Calculated properties

Compound  Space group  System  Theory  Remark  Result
Ba2PrRuO6  No. 123  uniaxial [100] strain of +3%  DFT-PBEsol  doubtful: the run may have ended in a false, metastable or unconverged electronic or spin state  strain energy 7.845 meV/atom; axial stress under uniaxial loading (tensile positive) 4.866 GPa
Sn5CdTe6  No. 12  uniaxial [010] strain of +3%  DFT (r2SCAN)  -  strain energy 4.297 meV/atom; axial stress under uniaxial loading (tensile positive) 1.489 GPa
PtCu3Al6  No. 156  -1.2% (0001) biaxial strain  PET-OMat-S (machine-learned potential)  -  strain energy 3.267 meV/atom; average in-plane stress (σxx + σyy)/2 (tensile > 0) -2.952 GPa
HfSnS2Te2  No. 164  -1% (0001) biaxial strain  rev-vdW-DF2  doubtful  strain energy 1.998 meV/atom
Ge3O4  No. 55  applied [100]–[010] shear of +2.25%  DFT (r2SCAN)  -  strain energy 1.230 meV/atom; shearing stress (τ) 1.244 GPa
h-BN  P63/mmc  -4.5% biaxial strain in the (0001) plane, other dimensions held  rev-vdW-DF2  -  strain energy 138.1 meV/atom; average in-plane stress (σxx + σyy)/2 (tensile > 0) -60.77 GPa
Zr2TiS2Se4  P3m1  +2% biaxial strain in the (0001) plane, other dimensions held  r²SCAN+D3(BJ)  -  strain energy 8.468 meV/atom; average in-plane stress (σxx + σyy)/2 (tensile > 0) 2.825 GPa
K4Au2PBi  No. 38  +2% [100] uniaxial strain, lateral dimensions fixed  DFT (r2SCAN)  -  strain energy 0.918 meV/atom; axial stress under uniaxial loading (tensile positive) 0.487 GPa
Ag2PdO2  No. 71  +2% biaxial strain parallel to (010), zero out-of-plane strain  PET-MAD-S 1.6 (machine-learned potential)  -  strain energy 5.823 meV/atom; average in-plane stress (σxx + σyy)/2 (tensile > 0) 3.238 GPa
UPt2Sn  No. 194  +2.4% (0001) biaxial strain  hybrid DFT (HSE06)  doubtful  strain energy -19.45 meV/atom; average in-plane stress (σxx + σyy)/2 (tensile > 0) 2.150 GPa
Sr2PbB3P3O15  No. 5  uniaxial [100] strain of +1%  PET-OMat-S (machine-learned potential)  -  strain energy 0.440 meV/atom; axial stress under uniaxial loading (tensile positive) 1.153 GPa
BiNS2F6  No. 65  applied [100]–[010] shear of +2.25%  r²SCAN+D3(BJ)  -  strain energy -0.130 meV/atom; shearing stress (τ) -0.005 GPa
Pb7STe6  No. 12  +1% (001) biaxial strain  DFT (r2SCAN)  -  strain energy 1.683 meV/atom; average in-plane stress (σxx + σyy)/2 (tensile > 0) 0.809 GPa
Mg2Sc2O5  No. 194  uniaxial [1-100] strain of -3%  SevenNet-l3i5 (machine-learned potential)  -  strain energy 4.839 meV/atom; axial stress under uniaxial loading (tensile positive) -3.973 GPa
TiSn2S3Se3  No. 146  uniaxial [11-20] strain of -1%  r²SCAN+D3(BJ)  -  strain energy 0.783 meV/atom; axial stress under uniaxial loading (tensile positive) -0.997 GPa
Sc2S2Te  Immm  +3% biaxial strain in the (001) plane  DFT (r2SCAN)  -  strain energy 17.76 meV/atom; average in-plane stress (σxx + σyy)/2 (tensile > 0) 3.693 GPa
Ba6Re2N6O  No. 148  -0.8% (0001) biaxial strain  PET-OMat-S (machine-learned potential)  -  strain energy 1.123 meV/atom; average in-plane stress (σxx + σyy)/2 (tensile > 0) -1.012 GPa
RhCo4Ga5  No. 123  uniaxial [001] strain of -1%  SevenNet-l3i5 (machine-learned potential)  -  strain energy 0.331 meV/atom; axial stress under uniaxial loading (tensile positive) -0.865 GPa
Hf3FeIr2  No. 123  -2.4% (001) biaxial strain  PET-OMat-S (machine-learned potential)  -  strain energy 3.655 meV/atom; average in-plane stress (σxx + σyy)/2 (tensile > 0) 0.185 GPa
ordered WGe0.75Si1.25  No. 8  +3.6% biaxial strain parallel to (010), zero out-of-plane strain  PET-MAD-S 1.6 (machine-learned potential)  -  strain energy 51.94 meV/atom; average in-plane stress (σxx + σyy)/2 (tensile > 0) 15.42 GPa
Te2Se  No. 186  +3% [0001] uniaxial strain, lateral dimensions fixed  r²SCAN+D3(BJ)  -  strain energy 2.248 meV/atom; axial stress under uniaxial loading (tensile positive) 0.800 GPa
GeSi5  No. 21  -1.5% (001) biaxial strain  DFT-PBEsol  -  strain energy 4.875 meV/atom; average in-plane stress (σxx + σyy)/2 (tensile > 0) -2.562 GPa
β-quartz-type AlPO4  -  +2% (0001) biaxial strain  SevenNet-0 (machine-learned potential)  -  strain energy 3.885 meV/atom; average in-plane stress (σxx + σyy)/2 (tensile > 0) 2.162 GPa
ZrTa2C3  No. 139  uniaxial [100] strain of +2.4%  SevenNet-0 (machine-learned potential)  -  strain energy 6.264 meV/atom; axial stress under uniaxial loading (tensile positive) 7.122 GPa
Ba3Ti2O7  No. 44  -3% (010) biaxial strain  DFT (r2SCAN)  -  strain energy 21.27 meV/atom; average in-plane stress (σxx + σyy)/2 (tensile > 0) -8.622 GPa
PbSnTe2  No. 123  -2.25% biaxial strain parallel to (001), zero out-of-plane strain  PET-MAD-S 1.6 (machine-learned potential)  -  strain energy 12.42 meV/atom; average in-plane stress (σxx + σyy)/2 (tensile > 0) -2.812 GPa
Ga3AlSe3S  P3m1  +1.5% biaxial strain in the (0001) plane, other dimensions held  PET-MAD-S 1.6+D3(BJ) (machine-learned potential)  -  strain energy 4.278 meV/atom; average in-plane stress (σxx + σyy)/2 (tensile > 0) 1.860 GPa
PdNiGe2  No. 11  uniaxial [001] strain of -1.2%  PET-MAD-S 1.6 (machine-learned potential)  -  strain energy 0.769 meV/atom; axial stress under uniaxial loading (tensile positive) -1.319 GPa
WO3  No. 129  applied [100]–[001] shear of +2.25%  DFT-PBEsol  -  strain energy 1.343 meV/atom; shearing stress (τ) 1.366 GPa
ilmenite-type ZnSnO3  -  applied [11-20]–[0001] shear of +1.5%  rigid-ion Morse (force field)  -  strain energy 0.318 meV/atom; shearing stress (τ) 0.608 GPa
rock-salt CdTe  No. 225  -1.5% (110) biaxial strain  MACE-MPA-0 (machine-learned potential)  -  strain energy 2.937 meV/atom; average in-plane stress (σxx + σyy)/2 (tensile > 0) -1.094 GPa
Cs2NaZnF6  Fm-3m  -0.5% biaxial strain in the (111) plane  DFT (r2SCAN)  -  strain energy 0.204 meV/atom; average in-plane stress (σxx + σyy)/2 (tensile > 0) -0.416 GPa